{"compound": "amorphous In-Ga-Zn oxide (In:Ga:Zn = 4:2:3)", "system": "O atom (bonded to 2 In and 2 Zn; 3.87 Å from the defect) at interstitial H (charge +1; as a hydroxyl; nearest metals In at 2.6 Å, In at 2.7 Å, In at 2.8 Å, In at 2.9 Å and Ga at 3.1 Å)", "method": "r2SCAN meta-GGA", "remark": "such values missed their lab check; a learned potential made the glass", "quadrupole coupling C_Q of ¹⁷O [MHz]": 2.40, "field-gradient asymmetry η": 0.43}
{"compound": "a-GaZnO (Ga:Zn = 5:1)", "system": "O atom (bonded to 2 Ga and 1 Zn; 2.94 Å from the defect) at an O vacancy holding one H (charge +1; as H on metal; the missing O was bonded to 3 Ga; nearest metals Ga at 1.8 Å, Ga at 2.1 Å, Ga at 2.9 Å, Ga at 3.1 Å and Ga at 3.7 Å)", "method": "r2SCAN meta-GGA", "remark": "such values missed their lab check; a learned potential made the glass; includes a lasting rearrangement of the glass", "quadrupole coupling C_Q of ¹⁷O [MHz]": 5.64, "field-gradient asymmetry η": 0.17}
{"compound": "amorphous In-Zn oxide (In:Zn = 5:1)", "system": "O atom (bonded to 4 In at 2.14 to 2.26 Å), defect-free, quenched sample 5", "method": "LAK on r²SCAN geometries", "remark": "such values missed their lab check; a learned potential made the glass; the sign means little, as η is near 1", "quadrupole coupling C_Q of ¹⁷O [MHz]": 1.80}
{"compound": "amorphous In-Zn oxide (In:Zn = 1:3)", "system": "O atom (bonded to 1 In and 2 Zn; to 1 In and 3 Zn without the defect; 2.84 Å from the defect) at interstitial H (charge -1; as H on metal; nearest metals Zn at 1.6 Å, Zn at 1.7 Å, In at 3.0 Å, Zn at 3.0 Å and In at 3.1 Å)", "method": "r2SCAN meta-GGA", "remark": "such values missed their lab check; a learned potential made the glass; the structure isn't a minimum in HSE06; usually not the lowest form at this charge; the sign means little, as η is near 1", "quadrupole coupling C_Q of ¹⁷O [MHz]": 0.97, "field-gradient asymmetry η": 0.95}
{"compound": "amorphous In-Ga-Zn oxide (In:Ga:Zn = 2:1:2)", "system": "O atom (bonded to 2 In, 1 Ga and 1 Zn; 3.99 Å from the defect) at interstitial H (charge +1; as a hydroxyl; nearest metals Zn at 2.5 Å, In at 2.6 Å, In at 2.7 Å, Zn at 2.9 Å and In at 3.1 Å)", "method": "LAK on r²SCAN geometries", "remark": "such values missed their lab check; a learned potential made the glass", "quadrupole coupling C_Q of ¹⁷O [MHz]": -1.62}
{"compound": "a-InZnO (In:Zn = 1:5)", "system": "O atom (bonded to 2 In and 2 Zn; 2.96 Å from the defect) at an O vacancy holding two H (charge 0; as two H on metals; the missing O was bonded to 4 Zn; nearest metals Zn at 1.7 Å, Zn at 2.0 Å, Zn at 2.1 Å, Zn at 2.6 Å and In at 3.1 Å)", "method": "LAK on r²SCAN geometries", "remark": "such values missed their lab check; a learned potential made the glass", "quadrupole coupling C_Q of ¹⁷O [MHz]": 2.15}
{"compound": "In-Ga-Zn oxide (amorphous, 2:1:3 metal atomic ratio)", "system": "O atom (bonded to 1 In and 3 Zn; 2.60 Å from the defect) at two interstitial H from a split H2 (charge 0; as one H on metal and a hydroxyl; the metals nearest to either H are Zn at 1.7 Å, Zn at 1.8 Å, Zn at 2.2 Å, In at 2.6 Å and In at 2.8 Å)", "method": "r2SCAN meta-GGA", "remark": "such values missed their lab check; a learned potential made the glass", "quadrupole coupling C_Q of ¹⁷O [MHz]": -2.24, "field-gradient asymmetry η": 0.79}
{"compound": "amorphous InGaZnO4", "system": "O atom (bonded to 1 In, 1 Ga and 1 Zn; 3.18 Å from the defect) at an O vacancy holding one H (charge -1; as H on metal; the missing O was bonded to 1 In, 2 Ga and 1 Zn; nearest metals Zn at 1.9 Å, Ga at 1.9 Å, In at 2.5 Å, Ga at 2.9 Å and Ga at 3.1 Å)", "method": "LAK on r²SCAN geometries", "remark": "such values missed their lab check; a learned potential made the glass; it may ionize in a larger cell; metals trap two of the electrons, and in HSE06 such forms are almost never as stable as charge +1; includes a lasting rearrangement of the glass", "quadrupole coupling C_Q of ¹⁷O [MHz]": 5.00}
{"compound": "a-InZnO (In:Zn = 1:1)", "system": "O atom (bonded to 2 In and 2 Zn; 3.09 Å from the defect) at an O vacancy holding one H (charge -1; as H on metal; the missing O was bonded to 1 In and 2 Zn; nearest metals Zn at 1.7 Å, Zn at 1.9 Å, In at 2.1 Å, Zn at 3.3 Å and Zn at 3.5 Å)", "method": "LAK on r²SCAN geometries", "remark": "such values missed their lab check; a learned potential made the glass; it may ionize in a larger cell; metals trap two of the electrons, and in HSE06 such forms are almost never as stable as charge +1", "quadrupole coupling C_Q of ¹⁷O [MHz]": -0.87}
{"compound": "a-GaZnO (Ga:Zn = 1:2)", "system": "O atom (bonded to 1 Ga and 3 Zn; 3.06 Å from the defect) at an O vacancy holding one H (charge -1; as H on metal; the missing O was bonded to 1 Ga and 2 Zn; nearest metals Zn at 1.3 Å, Zn at 2.0 Å, Ga at 2.7 Å, Ga at 3.2 Å and Ga at 3.4 Å)", "method": "HSE06 on r²SCAN geometries", "remark": "such values missed their lab check; a learned potential made the glass; metals trap two of the electrons, and in HSE06 such forms are almost never as stable as charge +1; the sign means little, as η is near 1", "quadrupole coupling C_Q of ¹⁷O [MHz]": -1.16}
{"compound": "amorphous In-Ga oxide (In:Ga = 1:1)", "system": "O atom (bonded to 1 In and 2 Ga; 3.20 Å from the defect) at an O vacancy (charge +2; the missing O was bonded to 3 Ga; nearest metals Ga at 2.2 Å, Ga at 2.2 Å, Ga at 2.8 Å, Ga at 2.9 Å and Ga at 3.5 Å)", "method": "r2SCAN meta-GGA", "remark": "such values missed their lab check; a learned potential made the glass", "quadrupole coupling C_Q of ¹⁷O [MHz]": 3.65, "field-gradient asymmetry η": 0.75}
{"compound": "a-InZnO (In:Zn = 2:1)", "system": "O atom (bonded to 3 In and 1 Zn; 3.54 Å from the defect) at an O vacancy (charge +2; the missing O was bonded to 3 In; nearest metals In at 2.0 Å, In at 2.0 Å, In at 2.2 Å, In at 3.4 Å and In at 3.4 Å)", "method": "LAK on r²SCAN geometries", "remark": "such values missed their lab check; a learned potential made the glass", "quadrupole coupling C_Q of ¹⁷O [MHz]": -2.90}